- m-ZrO2(-111) hydroxylated with 4.5 bridging OH nm⁻², H2 adsorbed on a full inhibitor layer of ethanol (bound by EtOH + OH* → C2H5O* + H2O; 4.5 per nm²), in-plane cell area 1.33 nm², pressure of the gas 10 Pa: transition-state theory on optB88-vdW//r²SCAN+rVV10 (remark: r2SCAN+rVV10 missed its lab check on layers' densities and losses) log10 of the equilibrium fractional coverage of the molecular (non-dissociated) precursor state at 250 °C, ignoring its reactions -7.9
- Co native oxide surface model: wurtzite CoO(0001), 5.7 OH/nm², all bridging, MoCl5 adsorbed on a full inhibitor layer of 3-hexyne (bound by hexyne + H* → C6H11*; 2.8 per nm²), less one molecule per cell,, in-plane cell area 1.40 nm²: transition-state theory on optB88-vdW//r²SCAN+rVV10 (remark: not checked against measurements; this method nearly closes the oxide's gap; with estimated vibrations) Arrhenius activation energy for molecular desorption (400 °C) 2.72 eV, base-10 logarithm of the rate constant for desorption of the intact molecule in s⁻¹ at 250 °C -8.6, base-10 logarithm of the rate constant for desorption of the intact molecule in s⁻¹ at 400 °C -2.7, base-10 logarithm of the rate constant for desorption of the intact molecule in s⁻¹ at 550 °C 1.0
- Ru(0001) (clean surface), reaction C4H11O3Si* + H2 → Si(nBu)(OH)3 + H* at a full inhibitor layer of butyltrihydroxysilane (bound by Si(nBu)(OH)3 → SiC4H11O3* + ½ H2; 5.1 per nm²), in-plane cell area 1.57 nm², pressure of the gas 10 Pa: transition-state theory on rev-vdW-DF2//r²SCAN+rVV10 (remark: r2SCAN+rVV10 missed its lab check on layers' densities and losses; other bonds change too) log10 of the backward rate constant (s⁻¹) at 250 °C 12.0, activation energy from the local Arrhenius slope for gaseous product desorption at 250 °C 1.08 eV, log10 of the desorption rate constant of the gaseous product in s⁻¹ at 250 °C 12.7
- Si0.5Ge0.5(100), with OH on each dimer's Si and H on its Ge, on alternate sides of the row, reaction Ge-H* + MoOCl4 → Ge-Cl* + MoHOCl3, 1.22 nm² cell, gas at 10 Pa: transition-state theory on HSE06-D3(BJ)//r²SCAN+rVV10 (remark: r2SCAN+rVV10 missed its lab check on sticking probabilities; an electron probably moves on adsorption; one random arrangement of the alloy; with estimated vibrations) log k (base 10, k in s⁻¹) for the surface reaction from the adsorbed state at 250 °C 1.7
- Cu(100) (clean surface), (cyclopentadienyl)tris(dimethylamido)hafnium adsorbed, in-plane cell area 1.01 nm²: transition-state theory on r²SCAN+rVV10 (remark: crowded by its periodic images; the adsorbed molecule has a nearly broken bond) Arrhenius activation energy for molecular desorption (250 °C) 1.87 eV, log10 of the pre-exponential for desorption of the adsorbed molecule without reaction, in s⁻¹, at 250 °C 19.2, base-10 logarithm of the rate constant for desorption of the intact molecule in s⁻¹ at 150 °C -3.1, base-10 logarithm of the rate constant for desorption of the intact molecule in s⁻¹ at 250 °C 1.2, base-10 logarithm of the rate constant for desorption of the intact molecule in s⁻¹ at 350 °C 4.1, base-10 logarithm of the rate constant for desorption of the intact molecule in s⁻¹ at 450 °C 6.1
- OH-terminated amorphous Al2O3 (7.2 OH nm⁻²), reaction C8H11O2Si* + H2 → C8H12O2Si + H* at a full inhibitor layer of trimethoxy(phenyl)silane (bound by SiPh(OMe)3 + H* → SiC8H11O2* + CH4O; 1.8 per nm²), in-plane cell area 1.11 nm²: rev-vdW-DF2//r²SCAN+rVV10 (remark: r2SCAN+rVV10 missed its lab check on layers' densities and losses; a higher saddle may lie on the way; one patch of a glass that a learned potential made; the slab has a lower form) reaction barrier from the adsorbed state 2.00 eV, apparent barrier (transition state vs. separated reactants) 1.92 eV
- bare TiN(100), reaction [C7H8N]* + Ru(tmm)(CO)3 → [C7H8N]Ru(tmm)(CO)2* + CO (Ru(tmm)(CO)3 = tricarbonyl(trimethylenemethane)ruthenium) at a full inhibitor layer of p-toluidine (bound by toluidine → C7H8N* + ½ H2; 5.6 per nm²), less one molecule per cell,, 1.78 nm² cell, gas at 10 Pa: transition-state theory on optB88-vdW//r²SCAN+rVV10 (remark: not checked against measurements; from a constrained structure, not a true saddle; its electronic state is in doubt; the final products' energy is unknown; with estimated vibrations) log10 of the net rate per site in s⁻¹ at 150 °C, ignoring competing reactions -106.0, log10 of the net rate per site in s⁻¹ at 250 °C, ignoring competing reactions -86.2, log10 of the net rate per site in s⁻¹ at 350 °C, ignoring competing reactions -72.8
- amorphous HfO2 with 6.7 OH per nm², reaction O-H* + HfCl4 → O-HfCl3* + HCl at a full inhibitor layer of benzotriazole (bound by benzotriazole + OH* → C6H4N3* + H2O; 4.2 per nm²), less one molecule per cell,, 1.19 nm² cell, gas at 10 Pa: transition-state theory on HSE06-D3(BJ)//r²SCAN+rVV10 (remark: not checked against measurements; an unconfirmed saddle; one patch of a glass that a learned potential made; with estimated vibrations) log10 of the net rate per site in s⁻¹ at 150 °C, ignoring competing reactions 0.5, log10 of the net rate per site in s⁻¹ at 250 °C, ignoring competing reactions 0.0, log10 of the net rate per site in s⁻¹ at 350 °C, ignoring competing reactions -0.2
- Cu2O(100) with 5.6 bridging OH per nm² (a model of copper's native oxide), carrying the product of O-H* + Ru(acac)2(CO)2 → O-Ru(acac)(CO)2* + Hacac, H2 adsorbed, in-plane cell area 1.43 nm²: rev-vdW-DF2//r²SCAN+rVV10 (remark: not checked against measurements; the precursor's own reaction is doubtful; the reference surface relaxed to a lower form) ΔE_ads for the molecularly adsorbed state (negative = stable) -0.53 eV
- W(110) (clean surface), reaction [C4H9S]* + ZrCp(NMe2)3 → NMe2* + [C4H9S]Zr(C5H5)(NMe2)2 (ZrCp(NMe2)3 = (cyclopentadienyl)tris(dimethylamido)zirconium) at a full inhibitor layer of butanethiol (bound by BuSH → C4H9S* + ½ H2; 6.1 per nm²), less one molecule per cell,, in-plane cell area 1.48 nm², pressure of the gas 10 Pa: transition-state theory on rev-vdW-DF2//r²SCAN+rVV10 (remark: not checked against measurements; from a constrained structure, not a true saddle; the reference layer relaxed to a lower form; with estimated vibrations) log k (base 10, k in s⁻¹) for the surface reaction from the adsorbed state at 250 °C -55.5
- Ta(110) (clean surface), reaction SiMe3(NMe2) → SiMe3* + NMe2* (SiMe3(NMe2) = (dimethylamino)trimethylsilane), in-plane cell area 1.23 nm²: rev-vdW-DF2//r²SCAN+rVV10 (remark: not checked against measurements) reaction energy before product desorption, relative to the separated reactants -1.90 eV
- α-cristobalite SiO2(101) with 4.9 OCH3 per nm², HfCl4 adsorbed, 1.63 nm² cell: transition-state theory on r²SCAN+rVV10 (remark: not checked against measurements) Arrhenius activation energy for molecular desorption (250 °C) 0.96 eV, log10 of the pre-exponential for desorption of the adsorbed molecule without reaction, in s⁻¹, at 250 °C 17.1, base-10 logarithm of the rate constant for desorption of the intact molecule in s⁻¹ at 150 °C 5.6, base-10 logarithm of the rate constant for desorption of the intact molecule in s⁻¹ at 250 °C 7.8, base-10 logarithm of the rate constant for desorption of the intact molecule in s⁻¹ at 350 °C 9.3, base-10 logarithm of the rate constant for desorption of the intact molecule in s⁻¹ at 450 °C 10.3
- H–Si(110) (every top-layer Si singly H-terminated), reaction Si-H* + MoOCl4 → Si-Cl* + MoHOCl3, in-plane cell area 1.25 nm²: r²SCAN+rVV10 (remark: this method missed its lab check on barriers; the path was followed in a higher electronic state) apparent barrier (transition state vs. separated reactants) 0.77 eV
- clean CoSi2(111) terminated by a Si-Co-Si trilayer, reaction C4H9S* → C4H9* + S* at a full inhibitor layer of butanethiol (bound by BuSH → C4H9S* + H*; 3.6 per nm²), in-plane cell area 1.10 nm²: rev-vdW-DF2//r²SCAN+rVV10 (remark: r2SCAN+rVV10 missed its lab check on layers' densities and losses) activation energy 1.39 eV
- amorphous Si3N4 with 4.3 NH2 and 4.3 NH per nm², carrying the product of N-H* + Ru(EtCp)(NC4H4) → N-Ru(EtCp)* + pyrrole, H2 adsorbed, 1.16 nm² cell, gas at 10 Pa: transition-state theory on HSE06-D3(BJ)//r²SCAN+rVV10 (remark: not checked against measurements; one patch of a glass that a learned potential made; the precursor's own reaction is doubtful; the slab has a lower form) log10 of the equilibrium fractional coverage of the molecular (non-dissociated) precursor state at 250 °C, ignoring its reactions -7.4
- bare C54-TiSi2(001), reaction C4H9S* → C4H8 + SH* at a full inhibitor layer of butanethiol (bound by BuSH → C4H9S* + H*; 5.1 per nm²), 1.57 nm² cell: transition-state theory on r²SCAN+rVV10 (remark: this method missed its lab check on layers' densities and losses; the slab has a lower form; with estimated vibrations) log10 of the desorption rate constant of the gaseous product in s⁻¹ at 250 °C 12.4
- amorphous MoO3 with 4.1 OH/nm² (model of the native oxide on Mo), bis(ethylcyclopentadienyl)ruthenium adsorbed on a full inhibitor layer of ethanol (bound by EtOH + OH* → C2H5O* + H2O; 3.4 per nm²), less one molecule per cell,, in-plane cell area 1.46 nm², pressure of the gas 10 Pa: transition-state theory on r²SCAN+rVV10 (remark: not checked against measurements; one patch of a glass that a learned potential made; the adsorbed precursor is ionized, so this holds only at about one per cell; with estimated vibrations) log10 of the equilibrium fractional coverage of the molecular (non-dissociated) precursor state at 250 °C, ignoring its reactions -3.3
- a-TiO2 (4.1 OH nm⁻²) bearing O-Ru(cymene)(chd·H)* from O-H* + Ru(cymene)(chd) → O-Ru(cymene)(chd·H)*, H2 adsorbed, in-plane cell area 1.46 nm²: rev-vdW-DF2//r²SCAN+rVV10 (remark: not checked against measurements; one patch of a glass that a learned potential made) ΔE_ads for the molecularly adsorbed state (negative = stable) -0.08 eV
- bare TaN(100) (cubic, distorted), reaction pyridine → C5H4N* + H* (by C-H scission, with the H going to the surface's N), in-plane cell area 1.54 nm²: r²SCAN+rVV10 (remark: a structure isn't fully relaxed; the ideal slab's distortion is peculiar to this cell) H–N separation at the saddle point for the bond that forms 1.17 Å, C–H separation at the saddle point for the bond that breaks 1.57 Å, TS imaginary frequency (lower bound) 1053 cm^-1